Within r2SCAN meta-GGA, NiCu2Al3 (R-3m) is found to have a compression modulus of 140 GPa.

Cr4 In1 Mn1 Se8 (F-43m, #216) was studied in r2SCAN meta-GGA, where its compression modulus equals 69 GPa.

Within r2SCAN meta-GGA, B2 Cr1 Ga1 O6 (R-3, #148) is found to have a compression modulus of 215 GPa.

Ir3In6Te (Fmm2) was studied in r2SCAN meta-GGA, where its compression modulus equals 116 GPa.

Within r2SCAN meta-GGA, Pt2 Ta3 (I4/mmm, #139) is found to have a compression modulus of 235 GPa.

Within r2SCAN meta-GGA, Ag1 In1 S4 Zn2 (I-42m, #121) is found to have a compression modulus of 69 GPa.

Cu1 Mo3 S8 V1 (R3m, #160) was studied in r2SCAN meta-GGA, where its compression modulus equals 92 GPa.

Within r²SCAN+rVV10, Ac1 Te2 Tl1 (R-3m, #166) is found to have a compression modulus of 31 GPa.

Cs2 F4 O3 W1 (P-1, #2) was studied in r²SCAN+rVV10, where its compression modulus equals 28 GPa.

Cs2 Te2 (Pbam, #55) was studied in r²SCAN+rVV10, where its compression modulus equals 16 GPa.

HoPaO4 (R-3m) was studied in r2SCAN meta-GGA, where its compression modulus equals 207 GPa.

Within r2SCAN meta-GGA, SrBe2As2 (Pnma) is found to have a compression modulus of 72 GPa.

Ba4Zr27InPb4 (P4/mmm) was studied in r2SCAN meta-GGA, where its compression modulus equals 47 GPa.

Li2 Mn1 O2 (Ibca, #73) was studied in r²SCAN+U, where its compression modulus equals 86 GPa.

When Zr3N4 (cubic, I-43d) is measured, the bulk modulus is 224 GPa. Within r2SCAN meta-GGA, orthorhombic Zr3N4 is found to have a compression modulus of 217 GPa.

Gd1 La1 O6 U1 (C2/m, #12) was studied in r2SCAN meta-GGA, where its compression modulus equals 165 GPa.